First-principles data

According to GGA-PBEsol, PtPdSi (Amm2) (+1.6% biaxial strain in the (001) plane) has a V/N of 14 Å3/atom. According to GGA-PBEsol, Ru5Ni2Pt (Pm, monoclinic) (under 6 GPa pressure) has a V/N of 13 Å3/atom.